With r²SCAN, we obtain for an In atom (bonded to 6 O; 3.17 Å from the defect) at interstitial H (charge -1; as a hydroxyl; nearest metals In at 2.6 Å, In at 2.7 Å, In at 2.9 Å, In at 3.2 Å and In at 3.2 Å) in In₂O₃ (amorphous) (remark: not checked against measurements; a learned potential made the glass; metals trap two of the electrons, and in HSE06 such forms are almost never as stable as charge +1; includes a lasting rearrangement of the glass; without the cell's charged background, about 0.2 eV higher per unit of positive charge; with the core hole its sign may differ) an In 1s BE shift (initial state only) vs. mean In BE of the defect-free film of -0.28 eV and a defect-induced initial-state shift in the In 1s binding energy of the same atom of 0.21 eV.

With r2SCAN on HSE06 geometries, we obtain for a Sn substitutional on Y (Sn_Y) in cubic Y₂O₃ (charge 0, spin 1/2, on the Y site with 6 O at a mean 2.28 Å, about S6 symmetry, nucleus: O with 3 Y at 2.26 to 2.33 Å and 1 Sn at 2.27 Å, 2.27 Å from the atom with the most spin, mean of 6 alike) (remark: this charge is never the stable one; in a test radical the isotropic part was over 25% off the all-electron value) an a_iso(¹⁷O) of -74.3 MHz and an electron–nuclear dipolar coupling constant T for ¹⁷O (A∥ = A_iso + 2T) of -10.6 MHz.

With r2SCAN with HSE06 band edges, we obtain for Mn on Ta's site in Ta3N5 in Cmcm (on the 8f site with 6 N neighbours at a mean 2.09 Å, with the pure elements as reservoirs) (remark: a lower state may be missing; not checked against measurements) a defect formation energy E^f for a mid-gap Fermi level of 3.70 eV and a ground-state defect charge for EF − EV = Eg/2 of -1 e.

Calculations on a Ga atom (neighbours O at 1.85, 1.87, 2.11 and 2.16 Å; H at 1.60 Å; nearest metal Ga at 3.30 Å; 1.6 Å from the defect) at an O vacancy holding one H (charge +1; as H on metal; the missing O was bonded to 2 In and 2 Ga; nearest metals Ga at 1.9 Å, Ga at 2.4 Å, In at 2.4 Å, In at 2.8 Å and In at 3.4 Å) in amorphous In-Ga-Zn oxide (In:Ga:Zn = 2:3:1) with HSE06 on r2SCAN geometries (remark: such values missed their lab check; a learned potential made the glass) yield a ⁷¹Ga quadrupole coupling C_Q (eQV_zz/h) of -27.1 MHz and a η (EFG) of 0.82.

Calculations on Zr adatom on free-standing monolayer h-BN with r2SCAN+rVV10 (remark: not checked against measurements) yield a neutral formation energy referenced to hcp Zr of 4.93 eV.

With HSE06 ΔSCF on r2SCAN+rVV10 geometries, we obtain for an O atom (in C2H5O; bonded to C, and to Si of the surface) of reacted Si(OEt)4 (split into C6H15FO3Si (with F from the slab, with no bond to the surface) and C2H5O (on Si)) on Si(100)-(2×1) with the dangling bond of every dimer atom saturated by one F (coverage 0.85 per nm²) (remark: not checked against measurements; other products may be lower) an O 1s core-level shift relative to O bonded to C and Si in gas-phase TEOS of -0.24 eV.

Calculations on a ferroelectric o-phase (Pca21) ZrO₂ (001) layer between two grounded W (110) contacts (8 cation planes thick, bcc W strained to fit the film, abrupt single-domain model, polarization counted from cubic fluorite, with 1/2 O removed and 1/2 N added for each outermost cation at its top interface, polarized away from the top interface) with PBEsol on r2SCAN+rVV10 geometries (remark: not checked against measurements; includes any change in the interface's reconstruction) yield an energy change from the stoichiometric interface (relative to O2 and N2 at 0 K, uncorrected) of 1.79 eV per O replaced.

Calculations on gaseous BH2(CO) (name: carbonyldihydridoboron) with binary-encounter-Bethe (BEB) theory on G0W0 levels//ωB97X-D3(BJ) (remark: not checked against measurements) yield an electron-impact ionisation rate coefficient for Maxwellian electrons at kT = 2 eV of 1.3e-16 m³/s, an electron-impact ionisation rate coefficient for Maxwellian electrons at kT = 3 eV of 9.7e-16 m³/s, an electron-impact ionisation rate coefficient for Maxwellian electrons at kT = 5 eV of 6.4e-15 m³/s and an electron-impact ionisation rate coefficient for Maxwellian electrons at kT = 10 eV of 3.5e-14 m³/s.

With HSE, we obtain for an Ir substitutional on Ga (Ir_Ga) in wurtzite GaN (charge +1, spin 1/2, about Cs symmetry, nucleus: N with 3 Ga at 1.94 to 1.99 Å and 1 Ir at 1.99 Å, 1.99 Å from the atom with the most spin, mean of 2 alike) a site-projected net spin of p character (PAW sphere) of 0.071 electrons.

With HISS, we obtain for the B–C complex (B_Si–C_Si) in beta-Si₃N₄ (net spin 1 μB at charge -2 and 0 μB at charge -3) (remark: the pair isn't bound at some charges; one vibration describes it poorly; from an extrapolated curve; such barriers missed their lab check, and real ones can be far lower) a hole capture barrier Eb (classical, CCD, initial charge state q = -3) of 2.10 eV.

Calculations on Cl adatom on Al/Co-terminated CoAl(110) with 14.3 Al per nm² preadsorbed (0.91 nm² cell) with rev-vdW-DF2 yield a d(Cl_ads–Al_surf), shortest of 2.13 Å.

With PBEsol on HSE06 geometries, we obtain for the N–N complex (N_O–N_O) in sinoite (Si₂N₂O) (charge -1, spin 1/2, about Cs symmetry, nucleus: Si with 1 O at 1.62 Å and 3 N at 1.72 to 1.73 Å, 3.14 Å from the atom with the most spin, mean of 2 alike) (remark: this charge is never the stable one) a Voronoi atomic spin population ρ of 0.000 electrons.